{"formula": "SrO-terminated tetragonal SrTiO₃(001), initially clean, with 0.8 HBr nm⁻² adsorbed", "case": "simulation cell with a 1.21 nm² cross-section parallel to the surface", "xc": "r2SCAN+rVV10", "remark": "from a provisional projection", "mean H-O ICOHP (added H bonded to 1 O) [eV]": -9.37, "mean H-O bond order ICOBI (added H bonded to 1 O)": 0.74}